DFT results

compound & symmetry & functional & remark & result \\
\hline
ScIn2N3 & No. 36 & DFT (PBE) & doubtful & directionally averaged hole effective mass (harmonic mean) 3.807 m_0 \\
alarsite (aluminum arsenate) & - & revPBE+D3(BJ) & doubtful & directionally averaged hole effective mass (harmonic mean) 3.798 m_0 \\
LaAsI6 & No. 146 & rev-vdW-DF2 & - & directionally averaged hole effective mass (harmonic mean) 1.784 m_0 \\
zinc silicon nitride (ZnSiN2) & No. 156 & PBE+D3 & - & directionally averaged hole effective mass (harmonic mean) 0.650 m_0 \\
RuSeTe & Pmn21 & DFT (PBE) & - & directionally averaged hole effective mass (harmonic mean) 0.582 m_0; polycrystalline shear modulus in the Voigt-Reuss-Hill approximation 72.02 GPa; Hill-averaged Young's modulus 179.2 GPa; Poisson's ratio (Voigt–Reuss–Hill average) 0.244; longitudinal acoustic velocity (polycrystalline average) 5.127 km/s \\
ordered Mg0.75Zn0.25I2 & No. 164 & DFT (LDA) & - & directionally averaged hole effective mass (harmonic mean) 0.514 m_0; polycrystalline shear modulus in the Voigt-Reuss-Hill approximation 14.76 GPa; Hill-averaged Young's modulus 37.77 GPa; elastic constant C11 61.39 GPa; elastic constant C12 20.55 GPa; elastic constant C13 15.39 GPa \\
ordered PbS0.5Se0.25Te0.25 & No. 12 & DFT (PBE) & doubtful & directionally averaged hole effective mass (harmonic mean) 0.133 m_0 \\
ordered YSc0.5In0.5N2 & No. 166 & DFT (PBE) & - & directionally averaged hole effective mass (harmonic mean) 0.554 m_0 \\